Calculated properties

We ran PBEsol on the (100) surface of ZrO2 in P42/nmc (7.2 Å film) and found that its surface formation energy is 1.10 J m⁻². In experiments on ZrO2 (tetragonal, P42/nmc), the mean surface energy is 0.9 J/m² (powder, nanostructure, surface enthalpy, nanocrystalline, area from XRD crystallite size, oxide melt solution calorimetry).

We ran PBE on GePt2Si(100) in Pmn2_1 (5.4 Å slab) (remark: doubtful: it includes the strain energy of another functional's geometry) and found that its surface formation energy is 1.26 J m⁻².

When scheelite-type yttrium arsenate(001) (11.1 Å slab) is calculated with vdW-DF (remark: doubtful: it includes the strain energy of another functional's geometry), the surface formation energy is 0.86 J m⁻².

We ran PBE on a (010) slab of CaSb2 (calcium diantimonide) (roughly 9 angstroms thick) and found that its vacuum work function is 3.78 eV.

We ran MACE-MPA-0 (machine-learned potential) on As substituting for P (next to 3 Al and 1 P) in GaAlP2 in R3m (1 in 14) and found that its ΔE_sub is 0.40 eV.

We ran r2SCAN on AuI3Rb(010) in C2/m (11.8 Å slab) and found that its mean nearest-neighbor separation is 2.851 angstrom, its geometric slab thickness excluding atomic radii is 11.70 angstrom and its shortest interatomic contact is 2.577 angstrom.

We ran PET-OMat-S+D3(BJ) (machine-learned potential) on GeN8Si2Zr3 in C2 (remark: doubtful: the cell and its end members may not have kept one structure) and found that its mixing energy relative to Zr3Ge3N8 and Zr3Si3N8 in the C2 structure is -36.60 meV per atom.

When wurtzite magnesium telluride(10-10) (11.9 Å slab) is calculated with HSE06@PBE, the calculated direct band gap is 3.293 eV. In experiments on bulk MgTe (β, wurtzite, P63mc), the band gap is 3.49 eV (direct).

We ran PBEsol on Ti_Al (site 1 of 2) in Al2GaInSe6 in P1 (doped with 16.7% titanium) and found that its total magnetic moment per cell is 1 Bohr magnetons and its largest local magnetic moment (spin contribution) is 0.636 Bohr magnetons.

We ran LDA on an atomically thin sheet of GeSc2SeTe3 (remark: doubtful) and found that its vacuum work function is 5.75 eV.

When As2Be2Mg(11-20) in P-3m1 (11.3 Å slab) is calculated with r2SCAN, the mean nearest-neighbor separation is 2.337 angstrom, the geometric slab thickness excluding atomic radii is 9.741 angstrom and the shortest interatomic contact is 2.201 angstrom.

When Co2InSb(100) in P2_1 (14.8 Å slab) is calculated with PBEsol, the DOS within ~0.2 eV of EF is 0.906 states/eV per atom, the spin polarization near EF is -31.27 % and the largest local magnetic moment (spin contribution) is 1.014 Bohr magnetons.

We ran PBE on TaWC in P3m1 and found that its calculated bandgap is 0.00 eV.

We ran PBEsol on N_O in low quartz (silica) (1 of 18 replaced) and found that its total magnetic moment per cell is 1 Bohr magnetons and its largest local magnetic moment (spin contribution) is 0.506 Bohr magnetons.

We ran PBEsol on the (010) face of FeB4 (iron tetraboride) in Pnnm (10.5 Å slab) (remark: doubtful) and found that its DOS within ~0.2 eV of EF is 0.264 states/eV per atom.

We ran r2SCAN on PtAuSn2 in P-3m1 and found that its V/N is 21.5 Å³/atom.

We ran r²SCAN+SOC on Hg2Sr3 in P4/mbm (remark: doubtful: it includes the strain energy of another functional's geometry) and found that its formation enthalpy is -0.54 eV/atom.

We ran HSE06 on the (111) face of cubic diamond (carbon) (H-terminated 16.5 Å slab) and found that its calculated bandgap is 3.20 eV. Measurements on C (diamond, Fd-3m) find a band gap of 5.47 eV (undoped).

When neutral Sc_i in AlMgO4Sc in R3m (biaxial ε∥ = +0.5%, (0001) plane in the ordered lattice's basis, cell size 28 atoms) is calculated with PBE, the maximum atomic displacement in the host lattice is 0.375 angstrom.

We ran PBEsol on In5GaAsSb5 in Cm and found that its calculated bandgap is 0.00 eV.

We ran PBEsol on the (001) face of ferruccite (sodium tetrafluoroborate) (13.7 Å slab) and found that its calculated direct band gap is 7.971 eV.

When the (11-20) surface of GeSi3 in P3m1 (9.6 Å film, hydrogen-capped) is calculated with PBEsol, the electron affinity χ is 3.43 eV.

When the (010) surface of RhPtO4 in Cmmm (12.8 Å film) is calculated with PBEsol, the mean nearest-neighbor separation is 1.958 angstrom, the geometric slab thickness excluding atomic radii is 12.09 angstrom and the shortest interatomic contact is 1.917 angstrom.

When CdO2Zn(11-20) in P3m1 (6.8 Å slab) is calculated with PBEsol, the surface formation energy is 0.75 J m⁻².

We ran SCAN on O12PbSnSr4Zr2 in P4/m (remark: doubtful) and found that its harmonic mean of the directional hole effective masses is 2.540 m_e.

When Ag3CuO2 in Ibam is calculated with PBE, the density ρ is 7.683 g/cm³, the mean nearest-neighbor separation is 2.137 angstrom, the a is 6.565 angstrom, the unit cell dimension b is 9.231 angstrom, the unit-cell edge length c is 5.980 angstrom and the average distance from Cu to its 4 nearest neighbors is 2.075 angstrom.

We ran PBE on Al2As5In4P in P1 and found that its density ρ is 4.746 g/cm³, its mean nearest-neighbor separation is 2.509 angstrom, its a is 7.322 angstrom, its unit cell dimension b is 7.324 angstrom, its unit-cell edge length c is 7.327 angstrom and its average distance from In to its 4 nearest neighbors is 2.652 angstrom.

When Fe_Ir in Ir4ScSm in F-43m (doped with 25% iron) is calculated with PBEsol, the total magnetic moment per cell is 7.643 Bohr magnetons and the largest local magnetic moment (spin contribution) is 5.220 Bohr magnetons.

When the (100) face of In2O3 (indium oxide) in Pbcn (15.9 Å slab) is calculated with vdW-DF-C09, the ionization potential (IP) is 5.97 eV. Experiment gives In2O3 (Ia-3) an ionisation energy of 8.15 eV.

When MoSi6W2(001) in C222 (19.8 Å slab) is calculated with PBEsol, the surface formation energy is 2.26 J m⁻².

When ferroelectric lithium niobate(11-20) (10.4 Å slab) is calculated with HSE06@PBE, the ionization potential (IP) is 7.85 eV.

When Si2SrZn2 in Imm2 is calculated with PBE, the a is 4.268 angstrom, the unit cell dimension b is 4.426 angstrom, the unit-cell edge length c is 10.37 angstrom, the density ρ is 4.656 g/cm³, the mean nearest-neighbor separation is 2.672 angstrom and the shortest interatomic contact is 2.485 angstrom.